Computed values

TiO$_2$ (structure type: anatase), (001) film, +2% epitaxial strain, I41/amd phase, ideal anatase axes, a ≤ b by GGA-PBEsol (remark: the same calculation in r2SCAN+rVV10 missed its lab check; r2SCAN+rVV10 missed a lab check of how strain shifts anatase's soft mode) -> a-axis soft-mode frequency 161 cm^-1, soft phonon frequency for polarization along b 161 cm^-1, soft-mode wavenumber along c 344 cm^-1, soft-mode fraction of the ionic dielectric constant along a 0.96, soft-mode fraction of the ionic dielectric tensor component ε$_{ion}$,bb 0.96, fraction of the c-axis ionic permittivity due to the soft mode 1
HfO$_2$(-111) (monoclinic, hydroxylated, 2.3 terminal OH nm⁻² + 2.3 bridging OH nm⁻²), O atom (bonded to C, and to Hf of the surface) of intact adsorbed acetone, 0.76 nm⁻² coverage by HSE06 ΔSCF on r²SCAN+rVV10 geometries (remark: not checked against measurements; a bond of the surface opens) -> core-level O 1s binding-energy shift (relative to O bonded to C in gaseous acetone) -1.80 eV
amorphous Ga-Zn oxide (Ga:Zn = 1:1), O vacancy (charge +1; the missing O was bonded to 1 Ga and 2 Zn; nearest metals Ga at 1.6 Å, Zn at 1.9 Å, Zn at 1.9 Å, Zn at 3.4 Å and Zn at 3.5 Å) by HSE (remark: not checked against measurements; a learned potential made the glass) -> energy relative to the average of the two neighboring charge states (positive if this form is never stable) 1.55 eV
Ge(100)-2×1 with the dangling bond of every dimer atom saturated by one H, etch step (*Ge)2(*GeH)GeH + H2O(g) + H2O(g) → (*Ge)2(*GeH)Ge(OH) + H2(g) + H2O(g) (H2O replacing H, with a second H2O as the proton's relay), cell area 1.28 nm² by HSE06-D3(BJ)//r²SCAN+rVV10 with a CCSD(T) cluster correction (remark: not checked against measurements) -> ΔE$_{ads}$ of the co-adsorbed reactant pair (negative if favorable) -0.59 eV, energy of reaction for infinitely separated reactants and products 0.09 eV, ΔE (separated reactants → adsorbed products) -0.44 eV, energy change on desorption of both gaseous product molecules 0.53 eV
alpha-AlF$_3$, Cu$_{Al}$ by HSE (remark: this method missed its lab check on levels) -> 0–0 transition energy for electron capture starting from charge state 0 6.56 eV, relaxation energy for electron capture in charge state 0 1.75 eV, ⟨ħω⟩ (e⁻ capture, initial q = 0) 85 meV, lower bound to the Huang-Rhys S factor for electron capture at a centre in charge state 0 20.6, classical barrier for nonradiative electron capture in the 0 charge state 3.32 eV, emission peak energy for radiative electron capture in charge state 0 4.81 eV
the gas-phase dissociation SiMeI2 → SiI2 + CH3 by ωB97M-V//ωB97X-D3(BJ) (remark: not checked against measurements) -> bond dissociation energy (BDE) at 0 K 2.04 eV
gaseous GaF2(SMe2), name: (dimethyl sulfide)difluorogallium by ωB97M-V//ωB97X-D3(BJ) (remark: not checked against measurements) -> adiabatic ionisation potential (AIP) 6.86 eV
one Zn atom on free-standing monolayer GaS with one S vacancy in the upper face, where it lands from below by r²SCAN+rVV10 -> Bader charge on the Zn atom 0.03 e, Hirshfeld spin moment of Zn 0.00 Bohr magnetons, total spin moment M$_{tot}$ 0 Bohr magnetons, nearest-neighbor Zn–S distance 3.71 Å